Calculated properties

LDA + Kubo-Greenwood on PBEsol geometries gives randomly placed Ga atoms on Al sites in Al [Fm-3m] (25.0 per 100 lattice sites, atoms at rest, averaged over directions) (remark: a cell changed shape, which a film might not allow) a ρ_res of 2.9 μΩ·cm and a specific residual resistivity of the defects ρ0/c of 0.12 μΩ cm per % of sites.
LDA + Kubo-Greenwood on PBEsol geometries predicts that randomly distributed substitutional In on Ta sites in Ta [Im-3m, no. 229] (c = 12.0/100 per lattice site, no phonons, direction-averaged) has a ρ_res of 73.7 μΩ·cm and a specific residual resistivity of the defects ρ0/c of 6.1 μΩ cm per % of sites.
r2SCAN + Kubo-Greenwood on PBEsol geometries predicts that Mo45Si30C25 as a non-crystalline solid (melt-quenched, static structure) (remark: this method missed its lab check on glasses; some light atoms bonded to each other; a learned potential made the glass) has a residual dc resistivity of 219 μΩ·cm.
LDA + Kubo-Greenwood on PBEsol geometries predicts that Ru48Ta12C40 as a non-crystalline solid (melt-quenched, static structure) (remark: the same calculation in r2SCAN missed its lab check on glasses; some light atoms bonded to each other; a learned potential made the glass) has a residual dc resistivity of 184 μΩ·cm.
PBEsol + Kubo-Greenwood predicts that randomly placed Mo atoms on Zr sites in ZrN [Fm-3m] (12.0 per 100 lattice sites, or 24% of the Zr sites, atoms at rest, averaged over directions) has a ρ_res of 201 μΩ·cm and a specific residual resistivity of the defects ρ0/c of 17 μΩ cm per % of sites.
LDA + Kubo-Greenwood on PBEsol geometries gives randomly distributed substitutional Zn on Al sites in Al3Sc [Pm-3m, no. 221] (Al-site fraction 16%, overall site fraction 12.0/100, no phonons, direction-averaged) a ρ_res of 12.0 μΩ·cm and a specific residual resistivity of the defects ρ0/c of 1.0 μΩ cm per % of sites.
r2SCAN + Kubo-Greenwood on PBEsol geometries predicts that Mo36Si54C10 as a non-crystalline solid (melt-quenched, static structure) (remark: this method missed its lab check on glasses; glasses richer in Si come out far too low; some light atoms bonded to each other; a learned potential made the glass) has a residual dc resistivity of 300 μΩ·cm.
r2SCAN + Kubo-Greenwood on PBEsol geometries predicts that Ti45C30N25 as a non-crystalline solid (melt-quenched, static structure) (remark: this method missed its lab check on glasses; the true value may be far higher, owing to localization; some light atoms bonded to each other; a learned potential made the glass) has a residual dc resistivity of 308 μΩ·cm.
LDA + Kubo-Greenwood on PBEsol geometries predicts that randomly placed Ga atoms on Cu sites in Cu [Fm-3m] (12.0 per 100 lattice sites, atoms at rest, averaged over directions) has a ρ_res of 8.8 μΩ·cm and a specific residual resistivity of the defects ρ0/c of 0.73 μΩ cm per % of sites.